pristine GaN(101̄0), etch step *Ga + *NH2 + HBr(g) → *Ga-Br + NH3(g) (HBr turning NH2 into NH3; once the site has reacted with 2 HBr), A_cell = 0.99 nm² by HSE06-D3(BJ)//r2SCAN+rVV10 => theoretical E_gap (thin slab, incl. surface states, before reaction) 2.95 eV, slab valence band maximum (VBM) including surface states, relative to vacuum, before reaction -7.12 eV, energy of the lowest unoccupied state of the initial slab, referenced to vacuum -4.17 eV, theoretical band gap E_g of the thin slab after reaction (surface states included, any gas-phase product removed) 2.78 eV, highest occupied orbital energy ε_HOMO of the slab relative to E_vac (post-step, any volatile product removed) -7.03 eV, bottom of the slab's unoccupied states relative to vacuum at the end of the step, with any evolved gas removed -4.25 eV
diffusion of the pair of substitutional Cl and a vacancy on Si sites along the coincidence interface of tetragonal MoSi2(110) with Si-terminated 3C-SiC(111), 4:9 lattice match, 0.1° rotation, strains of -2% and -2.3% in SiC by DFT-r2SCAN (remark: this method missed its lab check; an idealized interface) => migration barrier along [1̄11] 3.35 eV, in-plane hopping barrier perpendicular to [1̄11] 3.35 eV, migration barrier along the easiest direction, referenced to bulk 1.83 eV, migration barrier in the easiest direction minus the bulk's, plus the segregation energy -1.45 eV
MgZn3Se4 (P-43m), P on Zn's site, an ordered alloy by DFT-HSE06 => zero-phonon line for hole capture in charge state 0 1.64 eV, Franck–Condon shift for hole capture at charge 0 0.96 eV, average phonon energy ⟨ħω⟩ for hole trapping at a defect of charge 0 21 meV, lower-bound estimate of the Huang–Rhys parameter S for hole trapping in charge state 0 46.8, classical hole capture barrier (q = 0) 0.12 eV, free-to-bound emission peak (radiative hole capture, initial q = 0) 0.68 eV
(dimethylamino)silane on clean Re(0001), not dissociated, surface concentration 0.95E14 cm-2 by rev-vdW-DF2 => shortest interfacial Si-Re bond, adsorbate Si to substrate Re 2.48 Å
gas-phase protolysis Ru(Me-amd)2(CO)2 + CH3CH(CH3)OH → Ru(CH3CH(CH3)O)(Me-amd)(CO)2 + HMe-amd, HMe-amd: N,N'-dimethylacetamidine, Me-amd: N,N'-dimethylacetamidinate by ωB97M-V//ωB97X-D3(BJ) (ωB97X-V for some structures) (remark: this method missed its lab check on transition metals' reaction enthalpies) => enthalpy change of the reaction at 298 K 113.0 kJ/mol, reaction free energy ΔG at 100 °C and 1 bar 108.0 kJ/mol, reaction free energy ΔG at 200 °C and 1 bar 105.8 kJ/mol, reaction free energy ΔG at 300 °C and 1 bar 103.4 kJ/mol, reaction free energy ΔG at 400 °C and 1 bar 100.9 kJ/mol
W(110)/m-HfO₂(010)/W(110) MIM structure with 5.6 added oxygen atoms per nm², Hf atom (bonded to 6 O at 1.96 to 2.61 Å; 2.8 Å from the defect's centre; 2.8 Å into the monoclinic HfO2(010) from the electrode's outer plane) at an O vacancy (3.9 Å into the monoclinic HfO2(010) from the electrode's outer plane) in a stack by PBEsol ΔSCF on r2SCAN geometries (remark: atoms' shifts narrowly missed their lab check; one small model of the interface; includes a wider rearrangement of the stack; a final state screened by an electron from the metal, up to 1 eV under the poorly screened one; the oxide's binding energies are probably too high) => Hf 4f core-level shift relative to the free HfF₄ molecule (solid BE from E_F, molecular BE from E_vac) -9.31 eV
vitreous TiO₂, one N2 molecule, at one cell's bottleneck, in a ring of 6 Ti and 6 O atoms, centred 1.52 Å from the nearest atom of the undisturbed glass, closest contact N to Ti 2.09 Å, at the transition state by r2SCAN+rVV10 (remark: a learned potential made the glass; bonds of the glass change; one of the path's saddles is unconfirmed, so the barrier may be too low; a lower path may be missing) => net Bader charge on the molecule -0.18 e, bond distance within the molecule 1.114 Å, displacement of the most displaced atom of the amorphous host 0.94 Å, glass deformation energy E_def 2.43 eV
intermediate of the gas-phase ligand exchange Mo(CH2CHCH2)Cp(CO)2 + TiCl4 → MoCpCl(CO)2 + Ti(CH2CHCH2)Cl3, on the singlet surface, new bonds made with the old ones still present by r2SCAN-D4//ωB97X-D3(BJ) (remark: not checked against measurements) => ΔH_298 with respect to the isolated reactants 84.4 kJ/mol